[Bi(C4H4O6)(H2O)5]⁺ in aqueous solution, pentagonal bipyramidal, singlet, ligand bound by 1 alcohol O and 1 carboxyl O, protonated at alcohol O and carboxyl O; ligand, in any protonation state: L-tartrate by B3LYP-D4/C-PCM with 12 explicit outer waters -> mean bond length from Bi to the ligand's alcohol O 2.178 Å, average distance from bismuth to the coordinated carboxyl oxygen 2.350 Å, average Bi–OH₂ bond length 2.605 Å, number of H-bonds donated by the solute to the outer waters 10, number of hydrogen bonds accepted from outer-sphere water molecules 9